Computed values

Crystal & Symmetry & System & Functional & Remark & Result \\
\hline
WN & No. 12 & - & LAK & - & density of states within about 0.2 eV of the Fermi level 0.181 states/eV per atom; mean Fermi velocity 6.211 10⁵ m/s \\
LaN$_2$ & No. 225 & - & hybrid DFT (HSE06) & - & density of states within about 0.2 eV of the Fermi level 1.014 states/eV per atom; mean Fermi velocity 3.952 10⁵ m/s \\
SrRhHgGa$_2$ & No. 123 & - & WC & - & density of states within about 0.2 eV of the Fermi level 0.558 states/eV per atom \\
antiperovskite Sc3InN & Pm-3m & +1.5% uniaxial strain along [001] & vdW-DF-cx & - & density of states within about 0.2 eV of the Fermi level 0.476 states/eV per atom; energy relative to the unstrained cell 2.525 meV/atom; uniaxial stress, positive in tension 2.946 GPa \\
Co3Ni2GeSi4 & Amm2 & - & DFT (r2SCAN) & - & density of states within about 0.2 eV of the Fermi level 0.586 states/eV per atom \\
Co4PtNi & P-6m2 & - & r²SCAN+SOC & - & density of states within about 0.2 eV of the Fermi level 0.593 states/eV per atom; largest spin moment on one atom 1.952 μB; largest orbital moment on one atom, in size 0.077 μB \\
Sr$_3$MoSe$_6$ & No. 12 & - & OFR2 & doubtful: a missing or small moment may come from starting with too little spin, or none & density of states within about 0.2 eV of the Fermi level 0.621 states/eV per atom \\
EuGe2-type BaSi$_2$ & - & [1$\bar{1}$00] axis strained uniaxially by -3% & DFT (PBEsol) & - & density of states within about 0.2 eV of the Fermi level 0.350 states/eV per atom; mean Fermi velocity 5.918 10⁵ m/s; energy relative to the unstrained cell 6.584 meV/atom; uniaxial stress, positive in tension -2.750 GPa \\
MoCrIr$_6$ & No. 123 & uniaxial ε_[100] = -4.5%, ε$_⊥$ = 0 & MS-PBEl & - & density of states within about 0.2 eV of the Fermi level 0.550 states/eV per atom; spin polarisation near the Fermi level 37.03 %; largest spin moment on one atom 2.158 μB \\
ZrTe & No. 194 & using the TiTe cell parameters & LDA+SOC & - & density of states within about 0.2 eV of the Fermi level 0.479 states/eV per atom \\
Pd$_2$Ni$_3$In$_2$ & No. 12 & under +3% shear between [100] and [010] & vdW-DF-cx & - & density of states within about 0.2 eV of the Fermi level 0.718 states/eV per atom \\
Ge3SSe3Te2 & P3m1 & -3.6% biaxial strain in the (0001) plane & r²SCAN+D3(BJ) & - & density of states within about 0.2 eV of the Fermi level 0.457 states/eV per atom; energy relative to the unstrained cell 22.80 meV/atom; mean in-plane stress, positive in tension -3.914 GPa \\
Pt$_5$AlGe & No. 123 & using the Pt$_5$InGe cell parameters & r²SCAN+SOC & - & density of states within about 0.2 eV of the Fermi level 0.484 states/eV per atom \\
Hf4BP3 & Pm-3m & at 6 GPa & DFT (PBEsol) & - & density of states within about 0.2 eV of the Fermi level 0.347 states/eV per atom \\
SrZnSi & P-6m2 & - & hybrid DFT (HSE06) & - & density of states within about 0.2 eV of the Fermi level 0.249 states/eV per atom; mean Fermi velocity 4.237 10⁵ m/s \\
ordered SrCd$_{1.5}$Zn$_{0.5}$Ga$_2$ & No. 115 & - & WC & doubtful & density of states within about 0.2 eV of the Fermi level 0.338 states/eV per atom \\
AuAg$_2$ & No. 71 & - & PBEsol+D3+SOC & - & density of states within about 0.2 eV of the Fermi level 0.262 states/eV per atom; mean Fermi velocity 11.47 10⁵ m/s \\
Cs$_2$TaBr$_6$ & No. 225 & - & SCAN & - & density of states within about 0.2 eV of the Fermi level 1.167 states/eV per atom \\
TiNi$_2$ & No. 227 & - & DFT (r2SCAN) & - & density of states within about 0.2 eV of the Fermi level 1.192 states/eV per atom \\
CdNbPt$_2$ & No. 123 & using the MgNbPt$_2$ cell parameters & TPSS & - & density of states within about 0.2 eV of the Fermi level 0.434 states/eV per atom \\
MoC$_2$ & No. 191 & using the MoB$_2$ cell parameters & DFT (PBEsol) & - & density of states within about 0.2 eV of the Fermi level 0.683 states/eV per atom; mean Fermi velocity 6.112 10⁵ m/s \\
LuBiO$_2$ & No. 166 & [0001] axis strained uniaxially by +0.75% & DFT (r2SCAN) & - & density of states within about 0.2 eV of the Fermi level 0.114 states/eV per atom; energy relative to the unstrained cell 0.651 meV/atom; uniaxial stress, positive in tension 1.800 GPa \\
LiAgHgTaTe$_4$ & No. 16 & - & hybrid DFT (HSE06) & - & density of states within about 0.2 eV of the Fermi level 0.132 states/eV per atom \\
Gd4SnPTe2 & P2/m & - & hybrid DFT (HSE06) & - & density of states within about 0.2 eV of the Fermi level 0.255 states/eV per atom; spin polarisation near the Fermi level 32.00 %; largest spin moment on one atom 7.053 μB \\
ordered BaPd$_2$As$_{1.5}$Sb$_{0.5}$ & No. 115 & - & hybrid DFT (HSE06) & - & density of states within about 0.2 eV of the Fermi level 0.461 states/eV per atom \\
RuGe & No. 191 & using the FeGe cell parameters & PBEsol+SOC & - & density of states within about 0.2 eV of the Fermi level 1.175 states/eV per atom; largest spin moment on one atom 0.313 μB; largest orbital moment on one atom, in size 0.012 μB \\
Nb3In & P63/mmc & - & MS1 & - & density of states within about 0.2 eV of the Fermi level 1.200 states/eV per atom \\
Au$_2$Ag$_3$ & No. 166 & using the Pt$_2$Ag$_3$ cell parameters & DFT (r2SCAN) & - & density of states within about 0.2 eV of the Fermi level 0.244 states/eV per atom \\
WPd$_4$ & No. 87 & using the WNi$_4$ cell parameters & hybrid DFT (HSE06) & - & density of states within about 0.2 eV of the Fermi level 0.470 states/eV per atom \\
Pd$_3$Si & No. 221 & - & DFT (PBEsol) & - & density of states within about 0.2 eV of the Fermi level 0.290 states/eV per atom; mean Fermi velocity 2.361 10⁵ m/s; shear modulus (Hill average) 74.36 GPa; Young's modulus (Hill average) 199.4 GPa; elastic constant C11 278.4 GPa; elastic constant C12 174.1 GPa \\
CaMnPH & P63mc & - & PBEsol+SOC & not the ground state & density of states within about 0.2 eV of the Fermi level 0.487 states/eV per atom; largest spin moment on one atom 3.234 μB; largest orbital moment on one atom, in size 0.023 μB \\
Mo2CrRhN & P4/mmm & - & AM05+SOC & - & density of states within about 0.2 eV of the Fermi level 1.004 states/eV per atom; largest spin moment on one atom 0.758 μB; largest orbital moment on one atom, in size 0.005 μB \\